Simulation summary

Within MACE-MPA-0 (machine-learned potential), a neutral Sc-on-Zn antisite defect in orthorhombic Sc-Pt-Zn compound ScPtZn (space group Cmcm) (36-atom cell, chemical potentials of the pure elements) is found to have a formation energy E$_f$ of 0.1 eV.